Calculated properties

Task: estimate the DD-r²SCAN result for interstitial Co in 4H-SiC (P63mc) (in its lowest form at each charge) (remark: not checked against measurements).
Answer: relaxation volume (charge +1, Fermi level at the valence band top) 8.0 Å³, relaxation volume (charge +1, Fermi level at the conduction band bottom) 8.5 Å³, slope of the formation energy with tensile biaxial strain in the (001) plane (charge +1, Fermi level at the valence band top) -285 meV/% and slope of the formation energy with tensile strain under uniaxial stress along [100] (charge +1, Fermi level at the valence band top) -114 meV/%

Task: estimate the r2SCAN meta-GGA result for interstitial C in Cu3Al (Pmmn) (with the a axis shorter than b).
Answer: relaxation volume (192-site supercell) 9.9 Å³, distance from the defect atom to the nearest Cu atom 1.94 Å and Bader charge of the C defect atom -1.96 e

Task: estimate the r2SCAN meta-GGA result for a Cu_Co center in B20 cobalt monosilicide (remark: not checked against measurements).
Answer: relaxation volume 2.6 Å³, slope of the formation energy with tensile biaxial strain in the (001) plane -50 meV/% and slope of the formation energy with tensile strain under uniaxial stress along [100] -18 meV/%

Q: What does HSEsol give for Ga on Si's site in alpha-quartz SiO2 (P3221) (in its lowest form at each charge) (remark: not checked against measurements)?
A: The relaxation volume (charge -1, Fermi level at the valence band top) is 9.9 Å³, the relaxation volume (charge -1, Fermi level at the conduction band bottom) is -6.8 Å³, the slope of the formation energy with tensile biaxial strain in the (001) plane (charge -1, Fermi level at the valence band top) is -42 meV/%, the slope of the formation energy with tensile strain under uniaxial stress along [100] (charge -1, Fermi level at the valence band top, minimum over orientations) is -27 meV/% and the slope of the formation energy with tensile strain under uniaxial stress along [100] (charge -1, Fermi level at the valence band top, maximum over orientations) is -3 meV/%.